First-principles data

Experimentally, GaInO3 (C2/m) has a band gap of 3.3 eV (β-Ga2O3 type, approximate). We ran PBEsol on beta-GaInO3 and found that its calculated widest gap near the Fermi level is 1.669 eV and its calculated gap between filled and empty levels is 1.669 eV.
When the (110) surface of FeAl (Pm-3m) (8.1 Å film) is calculated with PBE, the density of states within about 0.2 eV of the Fermi level is 0.941 states/eV per atom, the spin polarisation near the Fermi level is -57.37 % and the largest spin moment on one atom is 2.101 μB.
We ran PBE on a (110) slab of MoTi (C2/m, No. 12) (thickness t = 9.8 Å) and found that its work function is 3.75 eV.
When V2FeMnLi2O8 (C2/m, No. 12) is calculated with r2SCAN, the largest spin moment on one atom is 3.949 μB.